| formula | symmetry | case | method | computed Eg [eV] |
|---|---|---|---|---|
| NaLi2CrO4 | I-42m | - | HSE06 | 2.15 |
| Ni2AuCuIn8 | P422 | +2.25% shear strain between [001] and [110] | HSE06 | 0.00 |